DFT results

formula	symmetry	theory	energy of mixing from In2BAs3 and In2BP3 in the Imm2 structure [meV/atom]
In4B2AsP5	Cm	DFT (PBEsol)	-14.11